First-principles data

compound, space group, system, functional, bulk modulus [GPa]
NiOBr, No. 59, with the lattice vectors of TiOBr, r2SCAN+rVV10, 21
Mg2Zn4SeTe5, P3m1, on the lattice of Cd2Zn4SeTe5, PET-OMat-S (machine-learned potential), 36
Ti-Nb-Ga compound TiNb2Ga3, No. 65, with the lattice vectors of TiV2Ga3, DFT-PBEsol, 240
Li-Au-Al compound LiAu2Al, No. 225, -, PET-OMAD-S (machine-learned potential), 103